Simulation summary

Calculations on TiSi₂O₆ in C2 (-3.6% uniaxial strain along [010]) with DFT-PBE (remark: doubtful) yield an effective mass of electrons of 7.18 m_e.

With DFT-PBEsol, we obtain for CsKBr2 in P-3m1 an effective mass of electrons of 0.37 m_e.

Calculations on LiGaSe2 in R3m with r²SCAN+D3(BJ) (remark: doubtful: the gap is so narrow that the bands may be inverted) yield an effective mass of electrons of 0.13 m_e.

Calculations on Zr2Se3S in Cm (+1% biaxial strain in the (100) plane, other dimensions held) with PBE+D3(BJ) (remark: doubtful: the gap is so narrow that the bands may be inverted) yield an effective mass of electrons of 0.48 m_e.

Calculations on Sr₂TeCl₂ in Ibam with GLLB-SC yield an effective mass of electrons of 0.54 m_e.

Calculations on Cs5NaSe3 in P-62m with DFT-r2SCAN yield an effective mass of electrons of 0.35 m_e.

Calculations on GeSi2O6 in C2 (+2.4% uniaxial strain along [001]) with GLLB-SC yield an effective mass of electrons of 0.58 m_e.

With DFT-PBEsol, we obtain for ScGaAl2S6 in R3 an effective mass of electrons of 0.48 m_e.

Calculations on MgZn₃Se₄ (magnesium zinc selenide) in P3m1 with DFT-PBE yield an effective mass of electrons of 0.11 m_e.

Calculations on Sr₂GaSbO₆ in Fm-3m (-1% biaxial strain in the (110) plane) with rSCAN yield an effective mass of electrons of 0.23 m_e.

Calculations on CsPbClI₂ in Pmmm with DFT-PBEsol yield an effective mass of electrons of 0.75 m_e.

Calculations on BaSr₂Ti₃O₉ (barium strontium titanium oxide) in P4/mmm (-1.5% uniaxial strain along [110]) with LAK yield an effective mass of electrons of 0.63 m_e.

Calculations on BaSrTi₂O₆ (barium strontium titanium oxide) in P4/mmm with DFT-PBEsol yield an effective mass of electrons of 0.57 m_e.

Calculations on HfPtS2Se2 in P3m1 (-1% uniaxial strain along [1-100]) with PBE+D3(BJ) (remark: doubtful: the gap is so narrow that the bands may be inverted) yield an effective mass of electrons of 0.48 m_e.

Calculations on pyrochlore Bi2Sn2O7 in Fd-3m with DFT (LDA) yield an effective mass of electrons of 0.38 m_e.

With DFT-PBE, we obtain for SnGe₂SiO₈ in P3 (at 5 GPa) an effective mass of electrons of 0.52 m_e.

Calculations on Ca₂ZrHfO₆ (calcium zirconium hafnium oxide) in P4/mmm with DFT-PBEsol yield an effective mass of electrons of 0.51 m_e.

Calculations on Li₂TaNbO₆ (lithium tantalum niobium oxide) in R3 (-3% uniaxial strain along [0001], other dimensions held) with DFT-PBEsol (remark: doubtful) yield an effective mass of electrons of 1.38 m_e.

Calculations on a 2D sheet of ZrSSe with DFT-r2SCAN yield an effective mass of electrons of 1.41 m_e.

Calculations on willemite-II Si₃N₄ (+0.75% uniaxial strain along [111]) with DFT-PBEsol (remark: doubtful: the k-points may have missed a band edge, or a crossing of bands) yield an effective mass of electrons of 0.70 m_e. Measurements on Si3N4 (amorphous) find an electron mass of 0.5 m_e (film, approximate value).

Calculations on Mg₂ZnO₃ (magnesium zinc oxide) in P3m1 (-2.4% biaxial strain in the (0001) plane) with mBJ yield an effective mass of electrons of 0.46 m_e.

With DFT (LDA), we obtain for KLaTi₂O₆ (potassium lanthanum titanium oxide) in P4/mmm (-3% biaxial strain in the (100) plane) an effective mass of electrons of 0.56 m_e.

Calculations on Cs₂NaBiBr₆ (cesium sodium bismuth bromide) in Fm-3m with DFT-r2SCAN yield an effective mass of electrons of 0.46 m_e.

Calculations on MgZnSe2 in P-4m2 with LAK yield an effective mass of electrons of 0.19 m_e.